DFT results

Q: What does rev-vdW-DF2 give for orthorhombic TlRbGeCl₅Br in Imm2?
A: The formation energy per atom is -1.31 eV/atom.

Q: What does MACE-MPA-0 (machine-learned potential) give for anti-K2NiF4-type Bi₂Ca₄O?
A: The formation energy per atom is -1.55 eV/atom.

Task: estimate the BEEF-vdW result for tetragonal HgPdYGe₂ in I4̄m2.
Answer: formation energy per atom -0.33 eV/atom

Task: estimate the SevenNet-l3i5 (machine-learned potential) result for tetragonal CuRu₄Nb₃ in I4/mmm (-2.4% isotropic strain within the (001) plane) (remark: without LO-TO splitting).
Answer: highest Γ-point phonon frequency 226 cm⁻¹

Q: What does DFT (r2SCAN) give for rhombohedral NiPtTi₂Ge₂ in R3m (+1% [0001] uniaxial strain)?
A: The mean lateral strain ε_lat is -0.264 %.

Q: What does DFT (r2SCAN) give for rhombohedral ZnNa₂GeCl₆ in R3?
A: The formation energy per atom is -1.49 eV/atom.

Q: What does r2SCAN+D3(BJ) give for rhombohedral GeBiTe₃ in R3̄?
A: The formation energy per atom is -0.19 eV/atom.

Q: What does hybrid DFT (HSE06) give for HfRuAl2 in F-43m?
A: The calculated direct band gap is 0.460 eV.

Q: What does WC give for L12 Ni₃Cr (-1% [001] uniaxial strain)?
A: The average DOS within approximately ±0.2 eV of the Fermi level is 1.171 states/eV per atom, the average band velocity magnitude at E_F is 2.066 10⁵ m/s, the spin polarization around the Fermi energy is 77.08 % and the largest on-site spin moment is 2.273 Bohr magnetons.

Q: What does DFT (PBEsol) give for monoclinic Zn₃HgMgS₃Te₂ in Cm?
A: The hole eff. mass (directional harmonic avg.) is 0.384 m_0, the arithmetic mean of the Voigt and Reuss shear moduli is 21.32 GPa, the modulus of elasticity (Hill average) is 56.90 GPa, the polycrystalline Poisson's ratio ν (Hill average) is 0.335 and the longitudinal wave velocity of the polycrystalline aggregate is 4.029 km s⁻¹.

Q: What does hybrid DFT (HSE06) give for monoclinic GaAl₂B₂P₅ in Cm (uniaxially strained by +4.5% along [010], zero transverse strain)?
A: The calculated direct band gap is 1.554 eV, the elastic strain energy is 19.51 meV/atom and the applied uniaxial stress (σ > 0 for tension) is 8.043 GPa.

Q: What does DFT (r2SCAN) give for cubic CoCaAgH₆ in F4̄3m?
A: The mean clamped-ion dielectric constant is 5.201, the long-wavelength index of refraction (isotropic average) is 2.281 and the optical anisotropy Δn (n_e − n_o) is 0.000.

Task: estimate the rSCAN result for cubic AlMn₄Nb in F4̄3m.
Answer: average DOS within approximately ±0.2 eV of the Fermi level 0.788 states/eV per atom, spin polarization around the Fermi energy -18.93 % and largest on-site spin moment 3.496 Bohr magnetons

In the lab, unstrained CaGe2O5 (phase not stated) shows a static permittivity of 10.9 (ceramic, at 10 GHz).
Task: estimate the DFT (PBEsol) result for titanite-type CaGe₂O₅ in C2/c (-1% isotropic strain within the (001) plane).
Answer: static dielectric constant κ 12.3

Q: What does DFT (LDA) give for rhombohedral Sn₂HfS₆ in R3̄ (remark: doubtful: it includes the strain energy of another functional's geometry)?
A: The formation energy per atom is -0.83 eV/atom.

Task: estimate the DFT (PBEsol) result for MgZn3Se2Te2 in P3m1 (-2.4% biaxial strain in the (0001) plane).
Answer: softest optical mode frequency at q = 0 (negative if unstable) 25.96 cm⁻¹

Task: estimate the MACE-MPA-0 (machine-learned potential) result for monoclinic ScGaLi₂O₄ in P2/m.
Answer: formation energy per atom -2.57 eV/atom

Task: estimate the DFT (PBEsol) result for rhombohedral Ga₃B₄Sb₇ in R3m.
Answer: average volume per atom 22.1 Å³/atom

Task: estimate the PET-OMAD-S (machine-learned potential) result for tetragonal AlCuAu₂ in P4/mmm (remark: without LO-TO splitting).
Answer: highest Γ-point phonon frequency 224 cm⁻¹

Q: What does r2SCAN+rVV10 give for tetragonal Ag₄Sr in I4/mmm?
A: The average DOS within approximately ±0.2 eV of the Fermi level is 0.313 states/eV per atom.

Task: estimate the DFT (PBEsol) result for tetragonal SnAg₂MgS₄ in I4̄2m.
Answer: B_0 61 GPa

Task: estimate the hybrid DFT (HSE06) result for tetragonal Cu₂W₃ in I4/mmm (remark: without LO-TO splitting).
Answer: highest Γ-point phonon frequency 211 cm⁻¹

Q: What does DFT (r2SCAN) give for monoclinic Sr₃Ba₃S₂Se₄ in C2?
A: The static dielectric constant κ is 11.9.

Q: What does SevenNet-0 (machine-learned potential) give for SnHfSi2O7 in C2?
A: The formation energy per atom is -2.72 eV/atom.

Q: What does r2SCAN+rVV10+SOC give for orthorhombic SnPd₂La₂ in Immm?
A: The average DOS within approximately ±0.2 eV of the Fermi level is 0.330 states/eV per atom.

Task: estimate the DFT (PBEsol) result for orthorhombic Ti₂CN in Cmc2₁ (remark: doubtful).
Answer: ρ(300 K) 94.8 μΩ-cm

Task: estimate the MACE-MPA-0+D3(BJ) (machine-learned potential) result for monoclinic BiSbTe₂S in P2/m.
Answer: formation energy per atom -0.28 eV/atom

Task: estimate the DFT (PBEsol) result for MgP in P-6m2.
Answer: average DOS within approximately ±0.2 eV of the Fermi level 0.253 states/eV per atom

Q: What does DFT (r2SCAN) give for Ga2Al5P4Sb3 in R3m (remark: without LO-TO splitting)?
A: The highest Γ-point phonon frequency is 449 cm⁻¹.

Task: estimate the rSCAN result for MgAuZn2 in I4/mmm.
Answer: average DOS within approximately ±0.2 eV of the Fermi level 0.195 states/eV per atom and average band velocity magnitude at E_F 11.12 10⁵ m/s

Q: What does DFT (PBEsol) give for tetragonal Pt₃Hf₂ in I4/mmm?
A: The length of lattice vector a is 3.446 Å, the c is 14.56 Å, the theoretical density is 18.10 g cm⁻³ and the average distance from each atom to its closest neighbor is 2.755 Å.

Q: What does PBEsol on HSE06 bands+SOC give for trigonal AlSc₂N₃ in P3̄m1?
A: The μ_h (⊥ c, 300 K) is 293.4 cm²/(V s), the hole mobility parallel to c at T = 300 K is 746.9 cm²/(V s), the mean mobility of holes parallel to the strained plane at 300 K is 293.4 cm²/(V s) and the μ_h (300 K, perpendicular to the strained plane) is 746.9 cm²/(V s).